Simulation summary

With r2SCAN meta-GGA, we obtain for an O atom (bonded to 1 In and 2 Ga; to 2 In and 2 Ga without the defect; 2.62 Å from the defect) at an O vacancy (charge 0; the missing O was bonded to 1 In and 2 Ga; nearest metals Ga at 1.5 Å, In at 1.9 Å, Ga at 2.4 Å, Ga at 2.7 Å and Ga at 3.5 Å) in amorphous In-Ga oxide (In:Ga = 3:1) (remark: such values missed their lab check; a learned potential made the glass) a ¹⁷O quadrupolar coupling constant C_Q of 4.84 MHz and an electric-field-gradient (EFG) asymmetry η of 0.86. Calculations on the reaction CH3CH2CH2C* → CH3CH2CHC* + H* on θ-CuAl2(001) with non-spin-polarized r²SCAN+rVV10//rev-vdW-DF2 in VASP (remark: the same calculation in rev-vdW-DF2 missed its lab check; these minima needn't be the lowest) yield a forward energy barrier measured from the nearest reactant-side minimum along the reaction path of 1.236 eV and a barrier of the reverse reaction from the nearest minimum on the product side of the transition state of 0.567 eV. With LDA on PBEsol geometries, we obtain for randomly distributed H interstitials in NiSi₂ (nickel disilicide) (Fm3̄m) (N_defects/N_sites = 2.9/100) a Fermi-level DOS per atom of 0.23 states/(eV atom). Calculations on an O atom (bonded to 2 In and 2 Zn; 3.07 Å from the defect) at interstitial H (charge -1; as H on metal; nearest metals In at 1.8 Å, In at 2.2 Å, Zn at 2.4 Å, In at 2.5 Å and In at 3.1 Å) in non-crystalline In–Ga–Zn oxide with [In]:[Ga]:[Zn] = 4:2:3 with HSE06 on r²SCAN geometries (remark: such values missed their lab check; a learned potential made the glass; usually not the lowest form at this charge) yield a ¹⁷O quadrupolar coupling constant C_Q of 3.17 MHz.